First-principles data

crystal, case, method, remark, ΔE for moving the solute from its most stable bulk Cu site to the segregation site (negative = downhill) [eV]
Co diffusion along the coincidence interface of Cu(001) with TiN(001), "13:9 lattice match, 33.7° rotation, strains of 1.5% and 1.5% in TiN", r2SCAN, this method missed its lab check; an idealized interface; may depend on the cell's width, -0.39